Calculated properties

formula  symmetry  system  method  distance from Ti to its nearest atom (at the core, charge 0) [Å]  Löwdin charge of Ti (at the core, charge 0) [e]  distance of its best site from the core's centre (charge 0) [Å]  excess Voronoi volume of its best site in the clean core (charge 0) [%]
SiC (silicon carbide)  #216  Ti on Si's site at the C core of the 30° Shockley partial, Burgers vector 1/6⟨112⟩, line along ⟨110⟩, glide plane (111), core structure: glide set, with its core atoms paired along the line, one defect per 12.3 Å of line  r²SCAN  1.97  1.19  2.7  4.5